Formula  System  Theory  Remark  Energy of the singlet relative to the triplet [kJ/mol]
gaseous Ni(HCOO)Cp  -  r2SCAN-D4//ωB97X-D3(BJ)  the singlet is spin-contaminated, so the true gap may be twice this  15.6
gaseous Mo(N(CH3)2)Cl3  -  ωB97M-V//ωB97X-D3(BJ)  the singlet is spin-contaminated, so the true gap may be twice this  28.0
gaseous PdCp2  -  ωB97M-V//PBE0-D3(BJ)  a ground state's spin is unsure  7.7
gaseous Mo((CH3)3CNH)Cl3  -  PW6B95-D3(BJ)//ωB97X-D3(BJ)  the singlet is spin-contaminated, so the true gap may be twice this  26.6
gaseous Mo(CH3N(CH3)NH)Cl3  -  r2SCAN-D4//ωB97X-D3(BJ)  the singlet is spin-contaminated, so the true gap may be twice this  41.0
gaseous [W(OEt)5]2  -  ωB97M(2)//PBE0-D3(BJ)  a ground state's spin is unsure  -33.2
gaseous NiCp2  -  ωB97M-V//ωB97X-D3(BJ)  the singlet is spin-contaminated, so the true gap may be twice this  43.0
gaseous RhCp  -  r2SCAN-D4//ωB97X-D3(BJ)  the singlet is spin-contaminated, so the true gap may be twice this  24.7
gaseous Mo(CH3)Cl3  -  ωB97M-V//ωB97X-D3(BJ)  the singlet is spin-contaminated, so the true gap may be twice this  37.3
gaseous ReF5  -  PBE0-D3(BJ)//ωB97X-D3(BJ)  the singlet is spin-contaminated, so the true gap may be twice this; strong spin-orbit coupling is left out  37.1
gaseous Ru(SiH3)Cl3  -  PW6B95-D3(BJ)//ωB97X-D3(BJ)  a species has a lower, rearranged form  7.3
gaseous Ru(thd)2  thd: 2,2,6,6-tetramethyl-3,5-heptanedionato  PBE0-D3(BJ)  -  67.2
gaseous MoCl3I  -  PW6B95-D3(BJ)//ωB97X-D3(BJ)  the singlet is spin-contaminated, so the true gap may be twice this  31.6
gaseous Pd(MeCp)2  -  ωB97M-V//PBE0-D3(BJ)  a ground state's spin is unsure  1.9
gaseous Mo(HCOO)(OH)Cl2  -  PW6B95-D3(BJ)//ωB97X-D3(BJ)  the singlet is spin-contaminated, so the true gap may be twice this  33.6
gaseous Mo(C2H5)Cl3  -  ωB97M-V//ωB97X-D3(BJ)  the singlet is spin-contaminated, so the true gap may be twice this  40.3